Calculated properties

crystal; space group; method; result
Ru6Nb5Ge; Immm, No. 71; r2SCAN; "Drude plasma frequency 3.09 eV; rms electron group velocity at E_F 2.66 ×10⁵ m/s; electrical resistivity times electron MFP 15.2 ×10⁻¹⁶ Ω m²; lowest free-carrier plasma energy 2.53 eV; maximum plasma frequency 3.54 eV; product of resistivity and electron mean free path along the most favourable axis 12.2 ×10⁻¹⁶ Ω m²"
LaSc4In5; P4/mmm; r2SCAN; "elastic modulus c11 70.2 GPa; elastic modulus c12 64.4 GPa; elastic modulus c13 60.7 GPa; elastic modulus c33 85.0 GPa; elastic modulus c44 56.8 GPa; elastic modulus c66 55.4 GPa"
KNp3O9; P1; r2SCAN+U; "Np–O nearest-neighbor distance 1.90 Å; K–O nearest-neighbor distance 2.85 Å"
Th2CeLaN4; P2/m, No. 10; r2SCAN; magnetic moment 0.0 μB/atom
Hf2Pd9Pt; P4/mmm; r2SCAN; "reflectance dip wavelength 720 nm; dip reflectance 50 %"
L21 InNi2U; -; r2SCAN; "U 6d electron count per atom (filled states) 3.3; normalized first moment of the occupied U 6d projected density of states about E_F -2.87 eV; U 5f electron count per atom (filled states) 2.9; normalized first moment of the occupied U 5f projected density of states about E_F -0.82 eV; Ni 3d electron count per atom (filled states) 8.8; normalized first moment of the occupied Ni 3d projected density of states about E_F -1.97 eV"
C14H22N8O12; P-1, No. 2; r2SCAN+rVV10; "N 2p electron count per atom (filled states) 2.6; mean energy of the filled nitrogen 2p states measured from the valence band edge -7.43 eV"
Pu2MnK3Se6; C2/m, No. 12; r2SCAN+rVV10; degree of transport spin polarisation 100 %